{"compound": "SiI2N(CH3)2(ads) → SiIN(CH3)2(ads) + I(ads) on tetragonal MoSi2(110) (Mo/Si termination)", "method": "r2SCAN+rVV10//rev-vdW-DF2", "remark": "the same calculation in rev-vdW-DF2 missed its lab check; an adsorbate has partly split; no saddle was found on the path", "energy of the proposed path's top above the adsorbed reactant [eV]": 0.00}
{"compound": "the gas-phase silylation Sc(acac)3 + SiH4 → Sc(SiH3)(acac)2 + Hacac", "system": "Hacac: acetylacetone (enol), acac: acetylacetonate", "method": "ωB97M-V//ωB97X-D3(BJ)", "Eckart tunneling factor at the highest transition state (100 °C)": 1, "Eckart tunneling factor at the highest transition state (200 °C)": 1, "Eckart tunneling factor at the highest transition state (300 °C)": 1, "Eckart tunneling factor at the highest transition state (400 °C)": 1}
{"compound": "clean TiC(100) surface with an adsorbed Sn_6 cluster", "system": "lowest-energy structure found, unreacted with the surface", "method": "RPBE", "remark": "the same calculation in r2SCAN+rVV10 missed its lab check; a larger cell may hold a lower, longer shape", "binding energy per atom against isolated adatoms (positive if bound) [eV]": 0.85, "energy to detach one atom as an isolated adatom [eV]": 0.76, "binding energy per atom against free atoms (positive if bound) [eV]": 3.00, "energy to split into adsorbed clusters of 4 and 2 atoms [eV]": 0.34, "energy to split into adsorbed clusters of 3 and 3 atoms [eV]": 0.47}
{"compound": "ordered Hf0.5Zr0.5O2", "space_group": "P2_1", "system": "substitutional scandium on the zirconium site, chemically ordered alloy, elemental reservoirs (Δμi = 0 for all species)", "method": "r2SCAN with HSE06 band edges", "remark": "not checked against measurements", "formation energy with Fermi level in mid gap [eV]": 0.68, "most stable charge with Fermi level in mid gap [e]": -1}
{"compound": "pristine Si(001)(2×1)", "system": "band of the Si-Cl stretch of Cl bonded to Si (one mode per cell) at the reacting site after the step SiH3Cl(g) → SiH2Cl* + H* (at neighbouring atoms of two dimers in one row (bare Si and bare Ge)), 2.4 nm² per periodic cell", "method": "DFT (PBEsol)", "remark": "the product may have lower forms", "mean length of the stretching bonds [Å]": 2.064}
{"compound": "bare GaAs(110)", "system": "F atom (bonded to Ga of the surface) of the adsorbed product of the step WF6 → WF5* + F*, coverage 0.74 per nm²", "method": "HSE06 ΔSCF on r2SCAN+rVV10 geometries", "remark": "not checked against measurements; the product may have lower forms; less sure, as electrons probably drifted into a level that the hole pulls down", "core-level F 1s binding-energy shift (relative to F bonded to W in gaseous WF6) [eV]": -5.42}
{"compound": "water-induced splitting of the Si–N linkage of Si(NH2)2(OH)-NHSiH3 (a molecular model of silicon nitride) in aqueous media", "system": "in neat water with 4 additional explicit waters, associative route", "method": "ωB97M-V/SMD//B3LYP-D4", "remark": "this method missed its lab check; ωB97M-V's Si-N barriers are far below those from measured etch rates", "Gibbs energy barrier at 25 °C (largest rise from the reactants or any minimum reached first) [kJ/mol]": 58.3, "log10 of the Eyring rate per bond in s⁻¹ (25 °C, in pure water)": 2.6}
{"compound": "transition state for the oxidative addition reaction IrCl(CO)2 + CH3CH2I → Ir(C2H5)ClI(CO)2 in the gas phase", "system": "on the singlet potential energy surface", "method": "ωB97X-D3(BJ)", "C-I distance (breaking bond) [Å]": 2.56, "C-I Mayer bond order (breaking bond)": 0.59, "Ir-C distance (forming bond) [Å]": 2.53, "Ir-C Mayer bond order (forming bond)": 0.39, "Ir-I distance (forming bond) [Å]": 2.59, "Ir-I Mayer bond order (forming bond)": 0.64}
{"compound": "clean Rh(111) surface", "system": "Cl atom (in Cl2Ti; bonded to Ti, and to Rh of the surface; one of 2 alike) of the adsorbed product of the step TiCl3* → TiCl2* + Cl* (earlier: TiCl4 dissociates at its bond to Cl), θ = 1.01 nm⁻²", "method": "PBEsol ΔSCF on r2SCAN+rVV10 geometries", "remark": "its lab check passed, but had no case like this; the product may have lower forms", "core-level Cl 2p3/2 binding energy (from the Fermi level, calibrated to one measured line) [eV]": 198.45}
{"compound": "diffusion of the pair of substitutional As and a vacancy on Si sites in bulk fluorite CoSi2", "method": "RPBE", "remark": "not checked against measurements", "migration barrier [eV]": 1.66}
{"compound": "amorphous Ga-Zn-O with Ga:Zn = 2:1", "system": "Ga atom (bonded to 4 O; 2.70 Å from the defect) at interstitial H (charge -1; as a hydroxyl; nearest metals Ga at 2.5 Å, Zn at 2.5 Å, Zn at 2.5 Å, Zn at 2.6 Å and Ga at 2.7 Å)", "method": "r2SCAN meta-GGA", "remark": "not checked against measurements; a learned potential made the glass; metals trap two of the electrons; includes a lasting rearrangement of the glass; without the cell's charged background, about 0.2 eV higher per unit of positive charge; with the core hole its sign may differ", "initial-state Ga 1s binding-energy shift (relative to its element's mean in the defect-free film) [eV]": -0.41, "initial-state Ga 1s binding-energy shift (relative to the same atom without the defect) [eV]": -0.02}
{"compound": "SiH3N(CH3)2* dissociation to N(CH3)2* and SiH3* on Si-precovered, Si-terminated Mo3Si(110) (8.9 added atoms/nm²)", "system": "slab cell with a surface area of 1.35 nm²", "method": "RPBE//rev-vdW-DF2", "remark": "the reactant is unbound in this method, so this means little", "activation barrier from the adsorbed reactant [eV]": 0.14}
{"compound": "wurtzite AlN", "system": "germanium–hydrogen defect pair (Ge_Al–H_i), charge -1, spin 1/2, about Cs symmetry, nucleus: Al with 4 N at 1.87 to 1.90 Å, 6.23 Å from the atom with the most spin, mean of 2 alike", "method": "r2SCAN on HSE06 geometries", "remark": "this charge is never the stable one", "quadrupole coupling eQVzz/h of ²⁷Al [MHz]": 2.24, "net spin on the atom (in its Voronoi cell) [electrons]": 0.002}
{"compound": "non-crystalline In–Ga–Zn oxide with [In]:[Ga]:[Zn] = 2:1:2", "system": "O atom (bonded to 2 In and 1 Zn; 2.66 Å from the defect) at interstitial H (charge -1; as H on metal; nearest metals Ga at 1.6 Å, Ga at 1.9 Å, Zn at 3.1 Å, In at 3.1 Å and Ga at 3.4 Å)", "method": "LAK on r2SCAN geometries", "remark": "such values missed their lab check; a learned potential made the glass; usually not the lowest form at this charge; includes a lasting rearrangement of the glass", "quadrupole coupling C_Q of ¹⁷O [MHz]": 2.40}
{"compound": "reaction Ni(dmap)2(g) + 3/2 [Al(CH3)2Cl]2(g) → NiAl(s) + 1/2 Al(dmap)(CH3)2(g) + 3/2 Al(dmap)Cl2(g) + 5 CH3(g)", "system": "dmap: 1-dimethylamino-2-propoxide", "method": "ωB97M-V with measured sublimation enthalpies and rev-vdW-DF2's formation energy of the solid", "remark": "this method missed its lab check", "reaction enthalpy at 298 K [eV]": 4.99}
{"compound": "CCTBA on a clean Pt(111) surface", "system": "coverage 0.94 per nm², reacted: split into Co2C12H9O6 (on Pt) and H (on Pt), 2 Co-C and 1 C-H bonds opened", "method": "rev-vdW-DF2", "remark": "the same calculation in r2SCAN+rVV10 missed its lab check; other products may be lower", "reactive adsorption energy from the gas (negative if exothermic) [eV]": -5.21}
{"compound": "Si-Si bond of Si(OH)2-Si on an edge of an H-terminated ten-atom silicon cluster (a (100) surface model), oxidized by H2O2 in the presence of NH3 in water", "system": "nonconcerted oxidation, 3 additional explicit H₂O, 1 M preformed etchant complex", "method": "ωB97M-V/SMD//B3LYP-D4", "remark": "this method missed its lab check; the change with temperature is unreliable", "Gibbs energy barrier at 80 °C (largest rise from the reactants or any minimum reached first) [kJ/mol]": 58.0, "log10 of the Eyring rate per bond in s⁻¹ (80 °C, 1 mol/L of preassociated etchant)": 4.3}
{"compound": "a-GeSe", "system": "reaction Ge-Ge + HCl → Ge-Cl + H-Ge of one molecule with one Ge-Ge bond, minimum over the sampled bonds of this type", "method": "r2SCAN on r2SCAN+rVV10 geometries", "remark": "the same calculation in r2SCAN+rVV10 missed its lab check on reaction energies; a learned potential made the glass", "reaction energy (from the free gas and the empty glass, negative if favourable) [eV]": -0.16}
{"compound": "bare InP(110) surface", "system": "etch step COF2(g) → COF (on 1 P) + F (on 1 In) (COF2 breaking its C-F bond), 1.47 nm² slab cell", "method": "r2SCAN+rVV10", "remark": "the path starts from an adduct; the saddle covers only a later part of the step", "zero-point correction to the activation barrier (from the adsorbed state) [eV]": -0.03}
{"compound": "antiferrodistortive SrTiO3", "system": "substitutional mercury on the titanium site, spin-polarized, total moment 1 μB at charge state +1 and 0 μB at charge state 0, not the lowest-energy structure but a metastable one at charge state +1", "method": "HISS", "remark": "one charge is never the lowest (negative U); depends on the cell's size; may include a distortion of the host itself", "mass-weighted displacement ΔQ between the charge states (+1/0) [amu^½ Å]": 2.30, "largest displacement of an atom between the charge states (+1/0) [Å]": 0.16}
{"compound": "Hf0.5Zr0.5O2:Sr (Pca2₁, 3.12% cation-site substitution, 1.56% of O sites vacant for charge balance)", "system": "coherent with the (111) plane of the polar phase at +1% biaxial strain, in its own most stable orientation, one SQS supercell (Zr16Hf15SrO63)", "method": "HSE06 on r2SCAN+rVV10 geometries", "remark": "not checked against measurements", "computed band gap (counting any defect levels) [eV]": 5.15}
{"compound": "amorphous In-Zn-O with In:Zn = 1:1", "system": "O atom (bonded to 2 In and 2 Zn; 3.35 Å from the defect) (the lower in coupling of 2 such) at an O vacancy (charge 0; the missing O was bonded to 1 In and 2 Zn; nearest metals Zn at 1.7 Å, In at 1.8 Å, Zn at 2.3 Å, Zn at 3.4 Å and Zn at 3.5 Å)", "method": "HSE06 on r2SCAN geometries", "remark": "such values missed their lab check; a learned potential made the glass; the structure isn't a minimum in HSE06", "quadrupole coupling C_Q of ¹⁷O [MHz]": -1.31}
{"compound": "bixbyite Y2O3", "system": "substitutional zinc on the yttrium site, charge 0, spin 1/2, on the Y site with 6 O at a mean 2.28 Å, about C1 symmetry, nucleus: O with 3 Y at 2.26 to 2.37 Å, with the most spin", "method": "r2SCAN on HSE06 geometries", "remark": "a lower, rearranged state exists", "quadrupole coupling eQVzz/h of ¹⁷O [MHz]": -13.1, "net spin on the atom (in its Voronoi cell) [electrons]": 0.734}
{"compound": "non-crystalline In–Ga–Zn oxide with [In]:[Ga]:[Zn] = 3:2:1", "system": "O atom (of a hydroxyl; neighbours Ga at 2.04 Å (which has 5 O), Zn at 2.19 Å (5 O), In at 2.21 Å (7 O); H at 0.974 Å; 0.97 Å from the defect) at interstitial H (charge +1; as a hydroxyl; nearest metals Zn at 2.3 Å, Ga at 2.4 Å, In at 2.6 Å, Ga at 3.0 Å and In at 3.0 Å), broadened by 1 eV, energy scale aligned to the experimental peak of ZnO", "method": "r2SCAN with half a core hole", "remark": "not checked against measurements; a learned potential made the glass", "peak cross-section of the O K-edge absorption (1st of 3 peaks) [Mb]": 1.07, "peak cross-section of the O K-edge absorption (2nd of 3 peaks) [Mb]": 1.38, "peak cross-section of the O K-edge absorption (3rd of 3 peaks) [Mb]": 0.77}